Simulation summary

formula & case & functional & remark & molecular adsorption energy (negative if bound) [eV] \\
\hline
a-HfO2 slab with 6.7 surface OH per nm² & MoF6 adsorbed, 1.19 nm² supercell & ωB97M-V//r²SCAN+rVV10 & not checked against measurements; includes a rearrangement of the surface; one patch of a glass that a learned potential made & -2.67 \\
clean (0001) surface of ruthenium & HfI4 adsorbed on a full inhibitor layer of acetic acid (bound by AcOH → C2H3O2* + ½ H2; 7.6 per nm²), 1.57 nm² supercell & optB88-vdW//r²SCAN+rVV10 & not checked against measurements & -0.62 \\
amorphous SiO2 with 4.1 OH per nm² & MoCl5 adsorbed on a full inhibitor layer of CF3COOH (bound by CF3COOH + OH* → C2O2F3* + H2O; 3.4 per nm²), 1.45 nm² cell & HSE06-D3(BJ)//r²SCAN+rVV10 & not checked against measurements; one patch of a glass that a learned potential made; the slab has a lower form & -0.56 \\
amorphous Al2O3 with 7.2 OH per nm², carrying the product of O-H* + RuO4 → O-RuO3(OH)* & H2 adsorbed, 1.11 nm² supercell & HSE06-D3(BJ)//r²SCAN+rVV10 & not checked against measurements; its electronic state is in doubt; one patch of a glass that a learned potential made; the slab has a lower form & -0.13 \\
amorphous Si3N4 with 4.3 NH2 and 4.3 NH per nm² & Co(CO)3(NO) adsorbed, 1.16 nm² cell & optB88-vdW//r²SCAN+rVV10 & not checked against measurements; one patch of a glass that a learned potential made; the reference surface relaxed to a lower form; the slab has a lower form & -0.61 \\
clean (110) surface of tungsten & AlCl3 adsorbed on a full inhibitor layer of butanethiol (bound by BuSH → C4H9* + S* + ½ H2; 2.7 per nm²), 1.48 nm² supercell & rev-vdW-DF2//r²SCAN+rVV10 & not checked against measurements; the inhibitors move aside, over an unknown barrier & -1.69 \\
clean TiN(100) & bis(cyclopentadienyl)ruthenium adsorbed on a full inhibitor layer of bis(dimethylamino)dimethylsilane (bound by SiMe2(NMe2)2 → SiC4H12N* + C2H6N*; 1.1 per nm²), less one molecule per cell,, 1.78 nm² supercell & r²SCAN+rVV10 & not checked against measurements & -0.84 \\
clean (111) surface of copper & (cyclopentadienyl)tris(dimethylamido)hafnium adsorbed on a full inhibitor layer of HCOOH (bound by HCOOH → CHO2* + ½ H2; 6.7 per nm²), less one molecule per cell,, 1.48 nm² supercell & optB88-vdW//r²SCAN+rVV10 & not checked against measurements; the inhibitors move aside, over an unknown barrier & -1.16 \\
clean (110) surface of molybdenum & bis(tert-butylimido)bis(dimethylamido)molybdenum adsorbed on a full inhibitor layer of acetylacetone (enol) (bound by Hacac → C5H7O2* + ½ H2; 3.3 per nm²), 1.54 nm² supercell & rev-vdW-DF2//r²SCAN+rVV10 & not checked against measurements & -0.64 \\
clean (0001) surface of cobalt & HfI4 adsorbed, 0.84 nm² supercell & r²SCAN+rVV10 & - & -4.34 \\